Computed values

* CHCHCHCHCH(ads) on TiN(100) with N/Ti termination: rev-vdW-DF2 shortest bond from adsorbate C to surface Ti 2.11 Å, shortest bond from adsorbate H to surface Ti 1.99 Å, longest C-C bond length within the adsorbate 1.44 Å